crystal  theory  E_form [eV per atom]  experiment
rhombohedral silver antimony telluride  r²SCAN+rVV10  -0.10  AgSbTe2 (Fm-3m): formation enthalpy = -44.5 kJ/mol, or -0.115 eV/atom (298 K, EMF)